DFT results

When Cd5S4Te [I-4, #82] is calculated with the Bethe-Salpeter equation for an X-ray absorption spectrum (on r2SCAN's bands), the cross-section at the first peak of the S K edge by the Bethe-Salpeter equation is 0.31 Mb.
When Dy4S4Te3 [C2/m, #12] is calculated with the Bethe-Salpeter equation for an X-ray absorption spectrum (on r2SCAN's bands) (remark: at one of S's 2 sites), the cross-section at the first peak of the S K edge by the Bethe-Salpeter equation is 0.24 Mb.
When BeS4Zn3 [R3m, #160] is calculated with the Bethe-Salpeter equation for an X-ray absorption spectrum (on r2SCAN's bands) (remark: at one of S's 4 sites), the cross-section at the first peak of the S K edge by the Bethe-Salpeter equation is 0.31 Mb.
We ran the Bethe-Salpeter equation for an X-ray absorption spectrum (on r2SCAN's bands) on CoAsS [Pca21] and found that its cross-section at the first peak of the S K edge by the Bethe-Salpeter equation is 0.31 Mb.
We ran the Bethe-Salpeter equation for an X-ray absorption spectrum (on r2SCAN's bands) on AgAlSSe [I2_12_12_1, #24] and found that its cross-section at the first peak of the S K edge by the Bethe-Salpeter equation is 0.29 Mb.
We ran the Bethe-Salpeter equation for an X-ray absorption spectrum (on r2SCAN's bands) on Ag2CdSnSeS3 [Cm] and found that its cross-section at the first peak of the S K edge by the Bethe-Salpeter equation is 0.15 Mb.
When AgZn2InS4 [I-42m] is calculated with the Bethe-Salpeter equation for an X-ray absorption spectrum (on r2SCAN's bands), the cross-section at the first peak of the S K edge by the Bethe-Salpeter equation is 0.23 Mb.
When CdCu2SSnTe3 [Cm, #8] is calculated with the Bethe-Salpeter equation for an X-ray absorption spectrum (on r2SCAN's bands), the cross-section at the first peak of the S K edge by the Bethe-Salpeter equation is 0.15 Mb.
When AsBi3S3 [R3m, #160] is calculated with the Bethe-Salpeter equation for an X-ray absorption spectrum (on r2SCAN's bands), the cross-section at the first peak of the S K edge by the Bethe-Salpeter equation is 0.36 Mb.
We ran the Bethe-Salpeter equation for an X-ray absorption spectrum (on r2SCAN's bands) on AlLiS4Sn [Imma, #74] (remark: at one of S's 2 sites) and found that its cross-section at the first peak of the S K edge by the Bethe-Salpeter equation is 0.19 Mb.
When CaBi4S7 [C2/m] (element: S) is calculated with the Bethe-Salpeter equation for an X-ray absorption spectrum (on r2SCAN's bands), the cross-section at the first peak of the S K edge by the Bethe-Salpeter equation is 0.30 Mb.
We ran the Bethe-Salpeter equation for an X-ray absorption spectrum (on r2SCAN's bands) on Sn4Te3S [Pmn21] and found that its cross-section at the first peak of the S K edge by the Bethe-Salpeter equation is 0.40 Mb.
When Na2Pb3S4 [C2/m, #12] (element: S, site: S2) is calculated with the Bethe-Salpeter equation for an X-ray absorption spectrum (on r2SCAN's bands), the cross-section at the first peak of the S K edge by the Bethe-Salpeter equation is 0.33 Mb.
When chalcopyrite CuGaS2 is calculated with the Bethe-Salpeter equation for an X-ray absorption spectrum (on r2SCAN's bands), the cross-section at the first peak of the S K edge by the Bethe-Salpeter equation is 0.26 Mb.
When S2Sb2Te [R3m, #160] is calculated with the Bethe-Salpeter equation for an X-ray absorption spectrum (on r2SCAN's bands) (remark: at one of S's 2 sites), the cross-section at the first peak of the S K edge by the Bethe-Salpeter equation is 0.47 Mb.
When BCuHg2S4 [I-4, #82] is calculated with the Bethe-Salpeter equation for an X-ray absorption spectrum (on r2SCAN's bands), the cross-section at the first peak of the S K edge by the Bethe-Salpeter equation is 0.23 Mb.
When alpha-S [Fddd, #70] is calculated with the Bethe-Salpeter equation for an X-ray absorption spectrum (on r2SCAN's bands) (remark: at one of S's 4 sites), the cross-section at the first peak of the S K edge by the Bethe-Salpeter equation is 0.56 Mb.
When Li2S [Fm-3m, #225] is calculated with the Bethe-Salpeter equation for an X-ray absorption spectrum (on r2SCAN's bands), the cross-section at the first peak of the S K edge by the Bethe-Salpeter equation is 0.23 Mb.
When Cu2In2S3Se [C2, #5] is calculated with the Bethe-Salpeter equation for an X-ray absorption spectrum (on r2SCAN's bands) (remark: at one of S's 2 sites), the cross-section at the first peak of the S K edge by the Bethe-Salpeter equation is 0.27 Mb.